Computed values

Task: estimate the DFT (r2SCAN) result for PbGeTeO$_{6}$ [P312].
Answer: theoretical E$_{g}$ 2.72 eV

Q: What does DFT (r2SCAN) give for Ti2CoH8 [I4/mmm]?
A: The theoretical E$_{g}$ is 0.00 eV.